Computed values

Zn4S2SeTe [I-4] by WC → volume 21.9 Å³/atom
LaYAs2Te2 [Pmc21], 1:1 superlattice by PET-MAD-S 1.6 (machine-learned potential) → bulk modulus 56 GPa
Fe2PtPdSi2 [P4mm] by GGA-PBEsol → net moment 0.59 μB/atom
V2InC [P63/mmc] by SCAN+rVV10 (remark: doubtful: it includes the strain energy of another functional's geometry) → energy of formation -0.46 eV/atom